First-principles data

TlO4F (F-43m, no. 216)
functional: GGA-PBEsol
density of states within about 0.2 eV of the Fermi level: 2.305 states/eV per atom

AuSbTe2 (R3m, no. 160), -4.5% (11-20) biaxial strain, out-of-plane dimension fixed
functional: GGA-PBE
density of states within about 0.2 eV of the Fermi level: 0.540 states/eV per atom
mean in-plane stress, positive in tension: -7.550 GPa

RuCu2Al6 (I4/mmm, no. 139)
functional: rev-vdW-DF2
density of states within about 0.2 eV of the Fermi level: 0.427 states/eV per atom

YGe3 (Cmcm, no. 63), -3% (001) biaxial strain, out-of-plane dimension fixed
functional: r²SCAN
density of states within about 0.2 eV of the Fermi level: 0.281 states/eV per atom
energy relative to the unstrained cell: 23.12 meV/atom
mean in-plane stress, positive in tension: -6.392 GPa